crystal & space group & theory & result \\
\hline
Ba$_4$Ge$_2$O & P2$_1$/m & r²SCAN+rVV10 & energy of formation -1.21 eV per atom \\
chalcopyrite CaGeN$_2$ & - & HSE06 & calculated band gap 4.09 eV \\